| compound | functional | remark | per-path rate constant for interlayer hopping down the step at 25 °C [s⁻¹] | per-path rate constant for interlayer hopping down the step at 100 °C [s⁻¹] | per-path rate constant for interlayer hopping down the step at 250 °C [s⁻¹] | per-path rate constant for interlayer hopping down the step at 400 °C [s⁻¹] |
|---|---|---|---|---|---|---|
| a single Mo adatom at a close-packed step of V(110) | transition-state theory on RPBE with PBEsol's prefactor | the same calculation in r2SCAN+rVV10 missed its lab check on barriers; the adatom is metastable, as it's lower once it enters or rearranges the surface | 2.3e-13 | 2.5e-08 | 0.013 | 19 |